We ran PET-OMAD-S+D3(BJ) (machine-learned potential) on TeSe₅ (C2, #5) (C2 atomic arrangement with 17% mixed pairs) and found that its energy relative to the C2 order with 33% unlike pairs is 1.347 meV/atom.